First-principles data

GeO<sub>2</sub> on (111)-oriented Ge, Ge dangling bond (backed by three Ge) (charge -1; 0.5 Å into the Ge from the interface; nearest its centre are Ge at 0.0 Å, Ge at 2.5 Å and Ge at 2.5 Å) in a stack by PBEsol on HSE06 geometries (remark: atoms' shifts narrowly missed their lab check; one small model of the interface) => change in initial-state O 1s binding energy caused by the defect at one atom 4.3 Å from its centre -0.23 eV